Formula  Symmetry  Case  Functional  Result
Co₂Ir₃Ru₂  C2/m  -  PET-OMat-S (machine-learned potential)  shear modulus (VRH average) 163.2 GPa; E_Hill 403.6 GPa; Poisson's ratio (Voigt–Reuss–Hill average) 0.236; longitudinal acoustic velocity (polycrystalline average) 5.446 km s⁻¹; isotropic aggregate VS 3.201 km s⁻¹; Debye temperature (elastic) 445.3 K
AgPt₂Sc₄(0001) surface  R3̄m  7.4 Å film  r²SCAN  E_surf 1.08 J m⁻²
CrS₂  R3m  atomically thin sheet, 2 layers  DFT-LDA  hole conductivity effective mass (directional harmonic mean) 2.973 mₑ
BiSrO₃  R3̄  -  PBEsol+D3  bulk elastic modulus 100 GPa
KLiO  Cmce  -  HSE  calculated minimum vertical band gap 4.007 eV
AlB₂N₃  P6₃mc  Zn(Al) defect, 12.5% Zn  DFT-LDA  calculated energy of the lowest unoccupied state relative to the highest occupied state 0.000 eV
Ga₂Sc₂GeO₈  C2/m  Sc(Ga)⁰ defect, 26-atom cell, from the pure elements  GGA-PBEsol  E_f -3.99 eV
Sn₆Cu₄AuCo(101̄0) surface  P3̄m1  10.6 Å film  GGA-PBEsol  work function φ 4.33 eV
Ga4PSb3  R3m  -  r²SCAN+D3(BJ)-ATM  mean density of states in a window of roughly ±0.4 eV centred on EF 0.041 states/eV per atom
InCuPd₄  C2/m  V(Cu)⁰ defect, 36-atom cell  r²SCAN  mean density of states in a window of roughly ±0.4 eV centred on EF 0.540 states/eV per atom
IrTi₄Zr(010) surface  C2/m  4.5 Å film  HSE12  mean density of states in a window of roughly ±0.2 eV centred on EF 0.552 states/eV per atom
SnBi₂CaO₆  R3  Ti(Sn) defect, 1 in 4  GGA-PBEsol  substitutional energy -4.20 eV